We ran r²SCAN on the GaN/Si₀.₇Y₀.₃O₁.₅₉N₀.₁₈ interface (remark: a learned potential made the glass) and found that its density of the dielectric is 3.20 g/cm³ and its relative permittivity of the insulating film at optical frequencies is 2.75.

When the GaN/Al₀.₈Ga₀.₂O₁.₀₉N₀.₂₇ interface is calculated with r²SCAN (remark: a learned potential made the glass), the density of the dielectric is 3.23 g/cm³ and the relative permittivity of the insulating film at optical frequencies is 3.03.